(0001) surface of AlN, three quarters of its topmost aluminum atoms capped by NH2 and the remainder by NH3, following adsorption of 1.0 HCl per square nanometer, surface area of 1.00 nm² per cell; r2SCAN+rVV10 (remark: a rebuilt layer, which a real surface needn't reach; the polar slab has an unscreened field); mean Bader charge (added Cl held by hydrogen bonds alone): -0.79 e
Sb at the Σ5 (210)[001] symmetric tilt grain boundary in bcc Mo, substituting on the most open Mo site, one solute atom per 0.89 nm²; DFT (r2SCAN) (remark: this method missed its lab check); impurity segregation energy with respect to the substitutional position in bulk Mo (negative = attractive): -0.77 eV
c-Si, (C_Si + In_Si) complex, charge 0, spin 1/2, about Cs symmetry, nucleus: C with 3 Si at 1.94 to 1.95 Å and 1 In at 2.31 Å, part of the defect, 4.17 Å from the atom with the most spin; r2SCAN on HSE06 geometries (remark: the cell is far too small for this state; in a test radical the isotropic part was over 25% off the all-electron value); isotropic HFCC for ¹³C: 1.27 MHz; ¹³C anisotropic hyperfine parameter b (A∥ = a + 2b): 1.19 MHz
monoclinic HfO2, (La_Hf + Zr_Hf) complex, charge 0, spin 1/2, about C1 symmetry, nucleus: Hf with 7 O at 2.03 to 2.22 Å, 3.12 Å from the atom with the most spin; r2SCAN on HSE06 geometries (remark: the isotropic part lacks core polarization); ¹⁷⁷Hf Fermi contact hyperfine interaction: -7.62 MHz; axial part (A∥ − A_iso)/2 of the ¹⁷⁷Hf hyperfine tensor: -0.34 MHz
amorphous SiO2 with 4.1 F per nm², etch step (*O)SiF3 + HF(g) + H2O(g) → *OH + H2O(g) + SiF4(g) (HF breaking the last Si-O back bond, with H2O as the proton's relay; once the site has reacted with 1 HF), at the Si that starts bonded to F at 1.56, F at 1.57, F at 1.57 and O at 1.61 Å, whose 1.61 Å bond breaks, 1.45 nm² cell; HSE06-D3(BJ)//r2SCAN+rVV10 (remark: not checked against measurements; one patch of a glass that a learned potential made; one site of one small amorphous model; the surface is metastable, as it has a lower form); co-adsorption energy of the two reactant molecules (negative if bound): -0.89 eV; reaction energy from separated reactants to separated products: -0.18 eV; reaction energy E_rxn (separated reactants to separated products, best of the sites sampled): -0.23 eV; final-state energy relative to the separated reactants (products still adsorbed): -1.13 eV; combined desorption energy of the two volatile products: 0.95 eV
reaction of the F⁻ anion with WO2(OH)–OWO2OH (model compound for WO3) that cleaves the W–O linkage in water, explicit solvation by 3 further H2O, 1 mol dm⁻³ etchant, mechanism in which the metal first coordinates the new ligand; r2SCAN-D4/SMD//B3LYP-D4 (remark: this method missed its lab check; includes the metal's uptake of water; the metal may hold too few waters; forms with a further bridge, which can be much lower, were left out); Gibbs energy change ΔG for forming the prereaction complex from the separated reactants at 25 °C: -58.2 kJ mol⁻¹; Gibbs free energy of the first transition state (W-F bond formation) relative to the separated reactants at 25 °C: -48.1 kJ mol⁻¹; Gibbs free energy change from the separated reactants to the bond-intact intermediate bearing a new non-water ligand on the metal center at 25 °C: -85.4 kJ mol⁻¹; ΔG of the product complex vs. separated reactants (25 °C): -62.8 kJ mol⁻¹
an O vacancy with added H and Cl near the interface of SiO2 on Si(001) (model 2), 0.8 Å into the Si from interface 1; hybrid DFT (HSE06) (remark: one site in one model; shallow levels aren't counted); charge state of lowest formation energy over the whole Si band gap: 0.00 e
MoP (P-6m2), zinc diffusion via vacancies, substitutional on the P site, paired with V_P; RPBE on r2SCAN geometries (remark: not checked against measurements); vacancy–solute binding energy, positive for attraction: 0.00 eV